With DFT-r2SCAN, we obtain for Hf₂Se₃ (space group C2/c, No. 15) an interband imaginary permittivity ε″ at 3 eV of 4.7 and an interband imaginary permittivity ε″ at 5 eV of 7.6.
Calculations on Ca₃Ag₉Ga₂ (space group Immm, No. 71) with DFT-r2SCAN yield an interband imaginary permittivity ε″ at 0.5 eV of 102, an interband imaginary permittivity ε″ at 0.75 eV of 79, an interband imaginary permittivity ε″ at 1 eV of 48, an interband imaginary permittivity ε″ at 1.25 eV of 28, an interband imaginary permittivity ε″ at 1.5 eV of 19 and an interband imaginary permittivity ε″ at 2 eV of 11.
Calculations on D019 MoCo₃ (space group P6₃/mmc, No. 194) with DFT-r2SCAN yield an interband imaginary permittivity ε″ at 0.5 eV of 54, an interband imaginary permittivity ε″ at 0.75 eV of 62, an interband imaginary permittivity ε″ at 1 eV of 67, an interband imaginary permittivity ε″ at 1.25 eV of 60, an interband imaginary permittivity ε″ at 1.5 eV of 61 and an interband imaginary permittivity ε″ at 2 eV of 48.
With DFT-r2SCAN, we obtain for HfZrCTe (space group P3̄m1, No. 164) an interband imaginary permittivity ε″ at 3 eV of 9.2 and an interband imaginary permittivity ε″ at 5 eV of 13.
Calculations on Sr₂Au₃Sn₄Ge (space group P4̄m2, No. 115) with DFT-r2SCAN yield an interband imaginary permittivity ε″ at 0.5 eV of 109, an interband imaginary permittivity ε″ at 0.75 eV of 57, an interband imaginary permittivity ε″ at 1 eV of 31, an interband imaginary permittivity ε″ at 1.25 eV of 20, an interband imaginary permittivity ε″ at 1.5 eV of 15 and an interband imaginary permittivity ε″ at 2 eV of 17.
With DFT-r2SCAN, we obtain for Zr₃Zn₂Al₃ (space group Cmcm, No. 63) an interband imaginary permittivity ε″ at 0.5 eV of 75, an interband imaginary permittivity ε″ at 0.75 eV of 37, an interband imaginary permittivity ε″ at 1 eV of 35, an interband imaginary permittivity ε″ at 1.25 eV of 27, an interband imaginary permittivity ε″ at 1.5 eV of 24 and an interband imaginary permittivity ε″ at 2 eV of 16.
With DFT-r2SCAN, we obtain for Pd₇GaTe₂ (space group I4/mmm, No. 139) an interband imaginary permittivity ε″ at 0.5 eV of 30, an interband imaginary permittivity ε″ at 0.75 eV of 59, an interband imaginary permittivity ε″ at 1 eV of 55, an interband imaginary permittivity ε″ at 1.25 eV of 35, an interband imaginary permittivity ε″ at 1.5 eV of 35 and an interband imaginary permittivity ε″ at 2 eV of 20.
Calculations on Ga₃Al₁₃ (space group Amm2, No. 38) with DFT-r2SCAN yield an interband imaginary permittivity ε″ at 0.5 eV of 220, an interband imaginary permittivity ε″ at 0.75 eV of 68, an interband imaginary permittivity ε″ at 1 eV of 30, an interband imaginary permittivity ε″ at 1.25 eV of 24, an interband imaginary permittivity ε″ at 1.5 eV of 34 and an interband imaginary permittivity ε″ at 2 eV of 27.
With DFT-r2SCAN, we obtain for Dy3AlC (space group Pm-3m) an interband imaginary permittivity ε″ at 3 eV of 15 and an interband imaginary permittivity ε″ at 5 eV of 6.2.
Calculations on ScAu₂Al₂ (space group I4/mmm, No. 139) with DFT-r2SCAN yield an interband imaginary permittivity ε″ at 3 eV of 11 and an interband imaginary permittivity ε″ at 5 eV of 7.7.
With DFT-r2SCAN, we obtain for La₄MgSn₁₂ (space group Im3̄m, No. 229) an interband imaginary permittivity ε″ at 3 eV of 13 and an interband imaginary permittivity ε″ at 5 eV of 7.0.
With r2SCAN+rVV10, we obtain for Pb₂As₂Po₅ (space group P3̄m1, No. 164) an interband imaginary permittivity ε″ at 3 eV of 6.7 and an interband imaginary permittivity ε″ at 5 eV of 1.7.